| compound | space group | functional | CdS–ZnS mixing energy (P63mc endmembers as reference) [meV/atom] |
|---|---|---|---|
| Zn2CdS3 | Cmc21 | Stillinger-Weber (force field) | 10.22 |
| zinc cadmium sulfide (Zn5CdS6) | P31m | SevenNet-0 (machine-learned potential) | 6.881 |